When Cs3SbS4 (Pnma) is calculated with HSE06, the calculated VBM–CBM gap is 3.42 eV.
When monoclinic Li3MnS6V2 (C2/m) is calculated with r2SCAN, the V/N is 16.1 Å^3/atom.
When monoclinic AuBa8Pd2Pt (P2/m) is calculated with r2SCAN, the Ba 5d partial density of states at the Fermi level per eV per Ba atom is 0.45, the Pd 4d partial density of states at the Fermi level per eV per Pd atom is 0.035, the Pt 5d partial density of states at the Fermi level per eV per Pt atom is 0.045 and the Au 5d partial density of states at the Fermi level per eV per Au atom is 0.015.
When monoclinic As4HfMgSc2 (P2/m) is calculated with r2SCAN, the electronic density of states N(EF) with SO coupling is 0.12 per eV per atom.
We ran r²SCAN shifted to the HSE06 gap on cubic Cs2GaH6K (Fm-3m) and found that its lowest photon energy with direct absorption coefficient α_dir ≥ 10 μm⁻¹ is 4.68 eV, its absorption coefficient at 589 nm from direct transitions is 0.00 per μm and its ideal solar cell efficiency η (thickness L = 0.5 μm, direct absorption) is 0.3 %.
We ran r²SCAN+rVV10 on monoclinic Br6RbTlZn2 (C2/c) and found that its n(Rb 4p) per atom summed over filled states is 6.0, its normalized first moment of the occupied Rb 4p projected density of states about the VBM is -9.49 eV, its n(Tl 6s) per atom summed over filled states is 2.0, its normalized first moment of the occupied Tl 6s projected density of states about the VBM is -3.41 eV, its n(Tl 6p) per atom summed over filled states is 0.8 and its n(Zn 3d) per atom summed over filled states is 10.
When cubic NbTa2W (Fm-3m) is calculated with r2SCAN, the G is 63.1 GPa, the Young modulus is 173 GPa, the negative ratio of transverse to axial strain is 0.37, the mass density is 15.3 g/cm³, the modulus of hydrostatic compression is 222 GPa and the universal anisotropy index A^U is 0.13.
When monoclinic Nb2PdS6 (C2/m) is calculated with r²SCAN+rVV10, the C46 is -2.8 GPa.
We ran r²SCAN+U on triclinic Ag4MgMo2O24Te8 (P1) and found that its n(Ag 4d) per atom summed over filled states is 9.9, its normalized first moment of the occupied Ag 4d projected density of states about the VBM is -2.08 eV, its n(Mo 4d) per atom summed over filled states is 3.5, its normalized first moment of the occupied Mo 4d projected density of states about the VBM is -4.57 eV, its n(Te 5s) per atom summed over filled states is 1.4 and its normalized first moment of the occupied Te 5s projected density of states about the VBM is -8.98 eV.
We ran r²SCAN+rVV10 on tetragonal BiIn2Mg (P4/mmm) and found that its ε2^inter(3 eV) is 13 and its ε2^inter(5 eV) is 2.4.
We ran r2SCAN on orthorhombic CaSi2Y (Amm2) and found that its G is 55.0 GPa, its Young modulus is 132 GPa, its negative ratio of transverse to axial strain is 0.20, its mass density is 3.42 g/cm³, its modulus of hydrostatic compression is 73.8 GPa and its universal anisotropy index A^U is 0.21.
We ran r²SCAN+rVV10 on BaAl2Se4 (I4/m) and found that its n(Ba 5p) per atom summed over filled states is 6.0, its normalized first moment of the occupied Ba 5p projected density of states about the VBM is -12.67 eV, its n(Al 3p) per atom summed over filled states is 1.7, its n(Se 4p) per atom summed over filled states is 4.8 and its normalized first moment of the occupied Se 4p projected density of states about the VBM is -1.67 eV.